DFT results

## α-SnO (space group P4/nmm, No. 129)
a calculation of effective masses (r2SCAN on HSE06's structure, without spin-orbit coupling) results
remark: or more
energy separation between the highest and second-highest valence bands at the VBM k-point: 3.00 eV
smallest separation ΔE_min to the next band for near-edge hole states: 3.00 eV

## KLiTe (space group P4/nmm, No. 129), carriers: holes
PBEsol, with HSE06's band energies results
ρ_acoustic/ρ_total for holes, to the nearest 5%: 0.0 %
HSE06 valence-band density-of-states mass: 1.66 m0

## Li2GeWN4 (space group Pmn21), temperature: 300
Boltzmann equation in r2SCAN results
BTE-calculated mean phonon thermal conductivity κ_ph at room temperature using the r²SCAN functional: 24.32 W m⁻¹ K⁻¹

## Na4CaP2 (space group R-3m, No. 166)
r2SCAN+rVV10 results
net magnetic moment μ: 0.00 μB per atom

## CaMg4Pb2Ge (space group P4/mmm)
DFT (PBEsol) results
mass density: 5.07 g/cm³
electronic density of states at the Fermi level N(E_F): 0.36 per eV per atom

## inverse spinel MgGa2O4 (space group Imma, No. 74)
DD-r2SCANH with spin-orbit coupling results
computed bandgap: 6.00 eV

## Ag2CaHgF6 (space group R-3, No. 148), temperature: 300
PET-OMAD, anharmonic (SCPH), static frequency at 300 K (on a structure that the potential relaxed and DFT didn't) results
static frequency of the lowest-lying zone-centre optic mode at room temperature by SCPH with a machine-learning interatomic potential: 6 cm-1

## P2Se2S (space group P1, No. 1)
r2SCAN+D4 results
enthalpy of formation: -0.10 eV/atom

## YSeCl (space group Pmmn), gap: HSE06, wavelength: 589, thickness: 500
r2SCAN+D4 with independent particles and HSE06's gap results
ε_∞ (IPA): 4.63

## BeTiF6 (space group Fm-3m, No. 225)
r2SCAN meta-GGA results
mass density: 3.02 g/cm³
energy relative to the most stable decomposition products: 81 meV per atom
atomization energy per atom: 5.22 eV/atom

## Y4SiCl6 (space group Pbam, No. 55)
HSE06 hybrid DFT results
computed bandgap: 0.00 eV

## IrSbAs (space group P21/c, No. 14)
r2SCAN, from the elastic constants results
polycrystalline P-wave velocity V_P: 5.09 km/s
transverse elastic wave velocity v_t of the polycrystalline material: 3.00 km/s
Debye characteristic temperature from elastic data: 363 K